Simulation summary

As1 Ga1 Se4 (space group I-4), temperature: 900, bands: hse06, carriers: electrons, doping: 19 / strained cells' levels (r2SCAN, without spin-orbit coupling) / electrons' deformation potential: 1.3 eV
Ga12 K4 P10 Zn1 (space group I-43m), temperature: 600, bands: hse06, carriers: electrons, doping: 19 / strained cells' levels (r2SCAN, without spin-orbit coupling) / electrons' deformation potential: 1.7 eV
Au2 Cu1 Ta1 Te4 (space group P-42c) / strained cells' levels (r2SCAN, without spin-orbit coupling) / electrons' deformation potential: 2.1 eV
platinous iodide (PtI2) (space group Pnnm), temperature: 900, bands: hse06, carriers: electrons, doping: 19 / strained cells' levels (r2SCAN, without spin-orbit coupling) / electrons' deformation potential: 0.5 eV
Ca2Pb (space group Pnma), temperature: 600, bands: hse06, carriers: electrons, doping: 19 / strained cells' levels (r2SCAN, without spin-orbit coupling) / electrons' deformation potential: 1.8 eV
Au2 Cu1 Se4 Ta1 (space group P-42m), temperature: 600, bands: hse06, carriers: electrons, doping: 19 / strained cells' levels (r2SCAN, without spin-orbit coupling) / electrons' deformation potential: 3.1 eV
alpha-ZrNI (space group Pmmn), temperature: 900, bands: hse06, carriers: electrons, doping: 18 / strained cells' levels (r2SCAN, without spin-orbit coupling) / electrons' deformation potential: 3.2 eV
AgCd2InS4 (space group Cm) / strained cells' levels (r2SCAN, without spin-orbit coupling) / electrons' deformation potential: 3.9 eV
kesterite Ag2ZnGeSe4, temperature: 600, bands: hse06, carriers: electrons, doping: 19 / strained cells' levels (r2SCAN, without spin-orbit coupling) / electrons' deformation potential: 5.1 eV
α-GeTe (space group R3m), temperature: 600, bands: hse06, carriers: electrons, doping: 19 / strained cells' levels (r2SCAN, without spin-orbit coupling) / electrons' deformation potential: 2.5 eV
spinel zinc gallium oxide (space group Fd-3m), temperature: 300, bands: hse06, carriers: electrons, doping: 19 / strained cells' levels (r2SCAN, without spin-orbit coupling) / electrons' deformation potential: 7.8 eV
Cd4ZnTe5 (space group R3m) / strained cells' levels (r2SCAN, without spin-orbit coupling) / electrons' deformation potential: 5.2 eV
zirconium(II) bromide (ZrBr2) (space group R-3m), temperature: 600, bands: hse06, carriers: electrons, doping: 19 / strained cells' levels (r2SCAN, without spin-orbit coupling) / electrons' deformation potential: 2.5 eV
cubic barium metastannate / strained cells' levels (r2SCAN, without spin-orbit coupling) / electrons' deformation potential: 10.9 eV
Bi2In4S9 (space group P21/m) / strained cells' levels (r2SCAN, without spin-orbit coupling) / electrons' deformation potential: 2.2 eV
In1 K1 Sb4 (space group Fdd2), temperature: 300, bands: hse06, carriers: electrons, doping: 19 / strained cells' levels (r2SCAN, without spin-orbit coupling) / electrons' deformation potential: 2.6 eV